DFT results

- Pb3GeSe4 (R-3m), on the lattice of Pb3SnSe4: hybrid DFT (HSE06) calculated E_g^dir 0.786 eV
- ZrSnSe₄ (#12): rev-vdW-DF2 R(589 nm) 29.99 %, n(589 nm) 2.742, extinction coefficient at 589 nm 1.289, n(193 nm) 1.185, extinction coefficient at 193 nm 2.332
- delafossite AgInO2 (R-3m), +1.2% shear strain between [11-20] and [0001]: DFT (r2SCAN) (remark: doubtful) m_h* (harmonic average over directions) 1.198 mₑ
- SnSeTe (#11): r2SCAN+D3(BJ) enthalpy of formation -0.3 eV atom⁻¹
- Sn₃Hf₂S₄Se₆ (#156): PET-OMat-S+D3(BJ) (machine-learned potential) V/N 24 Å^3/atom
- GeSbTe3 (P21/m), +1.5% shear strain between [010] and [100]: SCAN+rVV10 (remark: doubtful) DOS within ~0.2 eV of E_F 0.544 states/eV per atom
- HfTi2N3 (C2/m), -0.5% biaxial strain in the (010) plane: DFT-PBEsol V/N 10 Å^3/atom
- Rb2CdPbTe4 (I-42m): DFT (r2SCAN) V/N 38 Å^3/atom